Calculated properties

Q: What does r2SCAN give for Zr4CuSi (P4/mcc)?
A: The worst-axis ρ$_{0λ}$ is 18.7 ×10⁻¹⁶ Ω m² and the transport spin polarization is 5 %.

Task: estimate the r2SCAN result for Zr2RhIn (P4/mmm).
Answer: log-log slope of magnetic moment versus volume 2.11 and B 120 GPa

Task: estimate the r²SCAN+rVV10 result for KBiCdBr$_6$ (P-31c).
Answer: convex hull distance ΔE$_{hull}$ 23 meV atom⁻¹, cohesive energy 2.67 eV per atom, volumetric mass density 4.44 g/cc and spin-orbit-corrected formation energy per atom -1.106 eV per atom

Q: What does r²SCAN+rVV10 give for TlTaBr6 (C2/c)?
A: The CBM effective mass is 1.50 m0.

Task: estimate the r2SCAN result for LaGdN2 (R-3m).
Answer: volume per atom 17.0 A^3/atom

Q: What does r2SCAN give for Au$_3$Ge$_2$Sb$_2$ (C2/m)?
A: The single-crystal elastic constant C11 is 80.9 GPa, the single-crystal elastic constant C12 is 62.8 GPa, the single-crystal elastic constant C13 is 52.4 GPa, the single-crystal elastic constant C22 is 108 GPa, the single-crystal elastic constant C23 is 72.4 GPa and the single-crystal elastic constant C33 is 117 GPa.

Task: estimate the r2SCAN result for TiCr$_5$Ga$_2$ (P-4m2).
Answer: log-log slope of magnetic moment versus volume 1.21 and B 95.4 GPa

Task: estimate the r2SCAN result for CuTaO$_3$ (Pnma).
Answer: V$_{zz}$(Cu) 7.29 ×10²¹ V/m², Cu quadrupolar asymmetry parameter η$_Q$ 0.71, Cu quadrupolar coupling magnitude 38.8 MHz, highest zero-field quadrupole resonance frequency of the Cu nuclei 21.0 MHz, V$_{zz}$(Ta) -7.31 ×10²¹ V/m² and Ta quadrupolar asymmetry parameter η$_Q$ 0.68

Q: What does r2SCAN give for Y$_4$Ga$_2$O (I4/mmm)?
A: The calculated E$_{gap}$ is 0.00 eV.

Task: estimate the r2SCAN result for Na$_2$Cr$_2$TaSe$_6$ (C2/m).
Answer: V$_{zz}$(Na) -0.33 ×10²¹ V/m², Na quadrupolar asymmetry parameter η$_Q$ 0.07, Na quadrupolar coupling magnitude 0.823 MHz, highest zero-field quadrupole resonance frequency of the Na nuclei 0.412 MHz, V$_{zz}$(Cr) 1.12 ×10²¹ V/m² and Cr quadrupolar asymmetry parameter η$_Q$ 0.88

Task: estimate the r2SCAN result for YMg2GaGe2 (Pmc21).
Answer: plasma frequency 3.42 eV, r.m.s. Fermi speed 4.88 ×10⁵ m/s, interconnect figure of merit ρλ 21.6 ×10⁻¹⁶ Ω m², lowest free-carrier plasma energy 2.92 eV, Drude plasma energy (maximum over directions) 3.81 eV and resistivity–mean free path product along the best axis 16.9 ×10⁻¹⁶ Ω m²

Task: estimate the r2SCAN result for CsPtOsO$_6$ (Imma).
Answer: magnetic moment per atom 0.06 Bohr magnetons per atom

Task: estimate the r2SCAN result for ZrRhSi (Pnma).
Answer: plasma frequency 2.99 eV, r.m.s. Fermi speed 3.04 ×10⁵ m/s, interconnect figure of merit ρλ 17.3 ×10⁻¹⁶ Ω m², lowest free-carrier plasma energy 2.52 eV, Drude plasma energy (maximum over directions) 3.33 eV and resistivity–mean free path product along the best axis 14.7 ×10⁻¹⁶ Ω m²

Task: estimate the r2SCAN result for CaLaPd$_2$P$_2$ (P-3m1).
Answer: average Bader volume per Ca atom 13.4 Å³, average Bader volume per La atom 20.7 Å³, average Bader volume per Pd atom 21.5 Å³ and average Bader volume per P atom 22.8 Å³

Task: estimate the r2SCAN result for Y$_2$Pt$_9$Bi (P4/mmm).
Answer: V$_{zz}$(Y) 0.36 ×10²¹ V/m², Y quadrupolar asymmetry parameter η$_Q$ 0.00, V$_{zz}$(Bi) 5.50 ×10²¹ V/m², Bi quadrupolar asymmetry parameter η$_Q$ 0.00, Bi quadrupolar coupling magnitude 56.1 MHz and highest zero-field quadrupole resonance frequency of the Bi nuclei 9.36 MHz

Q: What does r2SCAN give for CdTi(PO4)2 (C2/m)?
A: The average Bader volume per Cd atom is 15.0 Å³, the average Bader volume per Ti atom is 6.8 Å³, the average Bader volume per P atom is 2.8 Å³ and the average Bader volume per O atom is 14.7 Å³.